- DyHO2 (P2_1/m): DFT-HSE06 (remark: doubtful) calculated energy gap 5.11 eV